{"compound": "phenacite-type germanium nitride", "system": "neutral Ge vacancy, in the germanium-rich limit, using a cell of 28 atoms", "method": "PET-OMat-S (machine-learned potential)", "defect formation energy [eV]": 8.86}
{"compound": "SnTaVS6", "space_group": "No. 149", "system": "2D slab, 2-layer", "method": "DFT (r2SCAN)", "remark": "doubtful: the cells may differ in a second way, such as a distortion that only some of them made, so their differences needn't come from the stated change", "work function [eV]": 5.71}
{"compound": "Hf3ZrS4Se4", "space_group": "No. 156", "system": "2D slab, 1-layer-thick film", "method": "PBE0@PBE", "ionization potential [eV]": 6.55}
{"compound": "KO4Cl", "space_group": "Pnma", "system": "(001) surface, 11.2 Å film", "method": "PBE0@PBE", "electron affinity [eV]": 0.93}